Simulation summary

| Crystal | Case | Theory | Remark | P.E. w.r.t. the resting slab and a non-interacting projectile [eV] |
|---|---|---|---|---|
| F-exchanged α-quartz SiO<sub>2</sub>(0001) (9.7 geminal silanols per nm², 9.7 OH→F exchanges per nm²) | one impact of a neutral 50 eV Ar atom, 0° incidence (along the normal), aimed 0.1 Å from the top Si atom, passing an F 1.3 Å above the top at 0.91 Å and an Si at the top at 0.10 Å, slab temperature 0 K, at the time the force on the projectile peaks | r²SCAN+rVV10 on r²SCAN geometries | not checked against measurements; one trajectory, not a mean | 14.72 |
| rearranged form of amorphous Si3N4 with F and NH | one impact of a neutral 15 eV Ar atom, incident along the normal, on a line that passes 1.77 Å from H 0.7 Å above the top and 1.30 Å from N at the top, slab at 0 K, at the moment of the greatest force on the projectile | PBEsol on r²SCAN geometries | not checked against measurements; one trajectory, not a mean; a learned potential made the glass | 7.33 |
| clean Cu(111) | one impact of a neutral 50 eV Ar atom, configuration of maximum force on the projectile, approach at 30° from perpendicular, extrapolated incoming path passing two first-layer Cu atoms at 0.53 and 1.92 Å, target temperature 0 K | DFT (r2SCAN) | not checked against measurements; one trajectory, not a mean | 28.42 |